Within DD-RSH-CAM, Li_{Mg} in CaMgSe2 (R-3m, #166) (remark: further charges may be stable) is found to have a (0/-) thermodynamic transition level above the valence band edge of 0.12 eV and a (0/-) thermodynamic transition level below the conduction band edge of 3.81 eV.
The (010) face of Cs2O4Te (Pnma, #62) (O termination above Cs2TeO2, from the bulk band edges) was studied in HSE06, where its electron affinity equals 2.7 eV.
Within r2SCAN+rVV10 with HSE06 band edges, Pb_{Tl} in I5Rb3Tl2 (C2/m, #12) (under the most favorable growth conditions for the defect) is found to have a formation energy with the Fermi level at midgap of 0.31 eV.
Within r2SCAN, Cl migration by the vacancy mechanism in LiTaO3 (R3c) (rhombohedral, on O's site, paired with a vacancy of O, charge +3) (remark: The guest and the vacancy have formal charges of one sign, so they may repel, and be kept together only by the definition) is found to have an E_m in the (0 0 1) plane of 1.35 eV, a highest TS energy among impurity hops of 0.67 eV and an E_m (3D, upper bound) of 1.41 eV.